Ag6 Au2 Ti1 (#12) was studied in MACE-MPA-0 (machine-learned potential), where its bulk modulus equals 91 GPa. Cd1 Pb4 S3 Se2 (#139) was studied in DFT-PBEsol, where its bulk modulus equals 52 GPa. Within PET-OMat-S (machine-learned potential), Au1 In1 S2 (#33) is found to have a bulk modulus of 19 GPa. Sc6TaO12 (R-3) was studied in MACE-MPA-0 (machine-learned potential), where its bulk modulus equals 160 GPa. Co3 In2 (#164) was studied in DFT-PBEsol, where its bulk modulus equals 125 GPa. Within MACE-MPA-0 (machine-learned potential), Ga10 La2 Pt1 (#139) is found to have a bulk modulus of 73 GPa. Within PET-MAD-S 1.6 (machine-learned potential), zinc-blende gallium antimonide (#216) is found to have a bulk modulus of 49 GPa. Experimentally, it has a bulk modulus of 56.3 GPa (zincblende). Ca1 Mg2 N6 Na2 Si2 Sr1 (#5) was studied in MACE-MPA-0+D3(BJ) (machine-learned potential), where its bulk modulus equals 111 GPa.